DFT results

DFT (r2SCAN) run on a-InGaZnO4, In atom (bonded to 5 O; 3.13 Å from the defect) at interstitial H (charge -1; as H on metal; nearest metals In at 1.7 Å, Ga at 2.4 Å, In at 2.6 Å, In at 3.1 Å and In at 3.2 Å) (remark: such values missed their lab check, which had only other elements; a learned potential made the glass; usually not the lowest form at this charge) finished: C_Q (e²qQ/h) of ¹¹⁵In = -167 MHz, ηQ = 0.42